{"compound": "cubic V4AgTe8", "space_group": "F-43m, #216", "system": "(001) surface plane, 16.3 Å film", "method": "MACE-MPA-0 (machine-learned potential)", "specific surface energy [J m-2]": 0.19}
{"compound": "MnPdNi4", "space_group": "F-43m", "system": "neutral Ni-on-Pd antisite, 24-atom cell", "method": "PBEsol", "density of electronic states g(E) within roughly 0.4 eV on either side of the Fermi level [states/eV per atom]": 1.506, "spin polarization around the Fermi energy [%]": -26.19, "net spin magnetic moment per cell [Bohr magnetons]": 21.88, "max. atomic spin moment ms [Bohr magnetons]": 3.677}
{"compound": "orthorhombic RaAg2SnS4", "space_group": "I222, #23", "system": "(010) surface plane, 14.5 Å film", "method": "r2SCAN", "specific surface energy [J m-2]": 0.29}
{"compound": "cubic lithium orthotantalate", "space_group": "I-43m, #217", "system": "v(Li)⁰ defect, 32-atom cell, from the pure elements", "method": "r2SCAN", "E_f [eV]": 5.45}
{"compound": "tetragonal BaScP", "space_group": "P4/nmm, #129", "system": "(100) surface plane, 10.5 Å film", "method": "r2SCAN+SOC", "workfunction [eV]": 2.92}
{"compound": "triclinic Co3RhAs4P4", "space_group": "P1, #1", "method": "r2SCAN0", "median ħω of optical transitions [eV]": 4.946}
{"compound": "rhombohedral PtAuBi2", "space_group": "R-3m, #166", "system": "v(Au)⁰ defect, 28-atom cell", "method": "PBEsol", "density of electronic states g(E) within roughly 0.4 eV on either side of the Fermi level [states/eV per atom]": 0.439}
{"compound": "CdP2", "space_group": "Pna21", "system": "Mn substituting for P (site 2 of 2), 1 in 16", "method": "LDA", "remark": "doubtful: it includes the strain energy of another functional's geometry", "substitution energy [eV]": 2.78}